Computed values

Crystal & Space group & Case & Method & Result \\
\hline
orthorhombic copper tin telluride Cu$_2$SnTe$_3$ & Cmc2$_1$, orthorhombic & - & r²SCAN & V/N 28.7 Å³ per atom \\
triclinic Y-Ag-Mg-Ga compound Y$_2$Ag$_2$MgGa$_2$ & P1, triclinic & ordered, space group Cm & r²SCAN & V/N 20.9 Å³ per atom \\
Ba2CoAgN & P4/mmm & - & GGA-PBEsol & formation enthalpy -0.41 eV atom⁻¹ \\
trigonal zirconium niobium aluminum carbide Zr$_3$NbAl$_2$C$_2$ & P3m1, trigonal & ε$_{biax}$ = +1% in the (0001) plane & DFT-LDA & DOS within ~0.2 eV of E$_F$ 0.389 states/eV per atom \\